Calculated properties

Calculations on Bi16Te23 (space group C2/m) with PBEsol yield a calculated density of 6.13 g/cc, an energy relative to competing phases of 43 meV atom⁻¹ and a DOS at E_F of 0.25 per eV per atom.

Calculations on TiSbTe (space group Immm) with r2SCAN yield a calculated density of 7.05 g/cc, an energy relative to competing phases of 38 meV atom⁻¹, a cohesive energy of the solid of 3.75 eV atom⁻¹ and a DOS at E_F of 0.15 per eV per atom.

With r2SCAN, we obtain for Al3SiTi4 (space group I4/mmm, No. 139) a calculated density of 4.02 g/cc, an energy relative to competing phases of 86 meV atom⁻¹, a cohesive energy of the solid of 4.75 eV atom⁻¹ and a DOS at E_F of 0.68 per eV per atom.

With r2SCAN, we obtain for AcLaN12Y10 (space group P4mm, No. 99) a calculated density of 6.31 g/cc, an energy relative to competing phases of 39 meV atom⁻¹ and a cohesive energy of the solid of 6.25 eV atom⁻¹.

With r2SCAN, we obtain for MgNiSi (space group Pnma) a calculated density of 4.37 g/cc, an energy relative to competing phases of -24 meV atom⁻¹, a cohesive energy of the solid of 4.11 eV atom⁻¹ and a DOS at E_F of 0.36 per eV per atom.

With r2SCAN+U+rVV10, we obtain for O13Tc2W2 (space group C2, No. 5) a calculated density of 5.17 g/cc and an energy relative to competing phases of 40 meV atom⁻¹.

With r2SCAN+rVV10, we obtain for CuLi2Mg2Rb3S5TeZn (space group Imm2, No. 44) a calculated density of 3.50 g/cc and a cohesive energy of the solid of 3.51 eV atom⁻¹.

Calculations on CuGeO5Si (space group P21/m, No. 11) with r2SCAN+U+rVV10 yield a calculated density of 4.30 g/cc and an energy relative to competing phases of 75 meV atom⁻¹.